{"compound": "TiRhPdCu", "space_group": "Pmmm", "system": "neutral Ti-on-Cu antisite defect, 32-atom simulation cell", "method": "DFT-r2SCAN", "near-Fermi-level density of states (DOS, window half-width ≈ 0.4 eV) [states/eV per atom]": 0.547}
{"compound": "Ag4Al3", "space_group": "I4mm", "system": "Pb at the Al position (site 1 of 3), substitution level 1/15", "method": "DFT (LDA)", "near-Fermi-level density of states (DOS, window half-width ≈ 0.4 eV) [states/eV per atom]": 0.333}
{"compound": "Ba2CuZn", "space_group": "P6_3/mmc", "system": "Cd at the Cu position, substitution level 1/8", "method": "DFT-r2SCAN", "near-Fermi-level density of states (DOS, window half-width ≈ 0.4 eV) [states/eV per atom]": 0.862}
{"compound": "RhNiCu2", "space_group": "I-4m2", "system": "Pt at the Rh position, substitution level 1/8", "method": "EV93", "near-Fermi-level density of states (DOS, window half-width ≈ 0.4 eV) [states/eV per atom]": 1.024, "spin polarization near EF [%]": -36.94, "total magnetic moment per cell [μ_B]": 8.899, "maximum local spin moment [μ_B]": 0.624}
{"compound": "La4Rh", "space_group": "I4_1/amd", "system": "neutral La-on-Rh antisite defect, 30-atom simulation cell", "method": "optB88-vdW", "near-Fermi-level density of states (DOS, window half-width ≈ 0.4 eV) [states/eV per atom]": 1.321}
{"compound": "Y2Ir4Ge3Si", "space_group": "P-4m2", "system": "neutral missing Y atom, 40-atom simulation cell", "method": "mTASK", "near-Fermi-level density of states (DOS, window half-width ≈ 0.4 eV) [states/eV per atom]": 0.428}
{"compound": "NbRu2Al", "space_group": "Fm-3m", "system": "Pb substituting for Nb, 1 in 8", "method": "r2SCAN+SOC", "near-Fermi-level density of states (DOS, window half-width ≈ 0.4 eV) [states/eV per atom]": 0.259}
{"compound": "Ru2Co2PtAl5", "space_group": "P4mm", "system": "neutral missing Al atom (site 1 of 5), 40-atom simulation cell", "method": "DFT-PBEsol", "near-Fermi-level density of states (DOS, window half-width ≈ 0.4 eV) [states/eV per atom]": 0.557, "maximum local spin moment [μ_B]": 0.000}
{"compound": "BaRh6Ge4", "space_group": "P-6m2", "system": "neutral N in an interstitial position, 33-atom simulation cell", "method": "rev-vdW-DF2", "near-Fermi-level density of states (DOS, window half-width ≈ 0.4 eV) [states/eV per atom]": 0.419}
{"compound": "NbWMo2Se8", "space_group": "Cm", "system": "neutral H interstitial, 24-atom cell", "method": "GFN1-xTB (tight binding)", "near-Fermi-level density of states (DOS, window half-width ≈ 0.4 eV) [states/eV per atom]": 0.619}
{"compound": "MgPtTe", "space_group": "F-43m", "method": "DFT-PBEsol", "near-Fermi-level density of states (DOS, window half-width ≈ 0.4 eV) [states/eV per atom]": 0.184}
{"compound": "PdNiCuSn", "space_group": "Pmmm", "system": "Ag substituting for Pd, 25% Ag", "method": "DFT-r2SCAN", "near-Fermi-level density of states (DOS, window half-width ≈ 0.4 eV) [states/eV per atom]": 0.439}
{"compound": "TaVPd6", "space_group": "P4/mmm", "system": "Hf substituting for Ta, 1 in 4", "method": "DFT-PBEsol", "near-Fermi-level density of states (DOS, window half-width ≈ 0.4 eV) [states/eV per atom]": 0.697, "total magnetic moment per cell [μ_B]": 8.016, "maximum local spin moment [μ_B]": 1.927}
{"compound": "ZrTa3Nb4", "space_group": "P4/mmm", "method": "HSE03", "near-Fermi-level density of states (DOS, window half-width ≈ 0.4 eV) [states/eV per atom]": 1.324}
{"compound": "V2TiMoS8", "space_group": "Pmm2", "system": "neutral S vacancy (next to 2 Ti and 1 V), 24-atom cell", "method": "SCAN+rVV10", "near-Fermi-level density of states (DOS, window half-width ≈ 0.4 eV) [states/eV per atom]": 0.358, "spin polarization near EF [%]": -5.83, "total magnetic moment per cell [μ_B]": 3.14, "maximum local spin moment [μ_B]": 0.990}
{"compound": "Hf3Nb4C2N5", "space_group": "Cm", "system": "neutral missing Hf atom (site 2 of 3), 42-atom simulation cell", "method": "rev-vdW-DF2", "near-Fermi-level density of states (DOS, window half-width ≈ 0.4 eV) [states/eV per atom]": 0.311}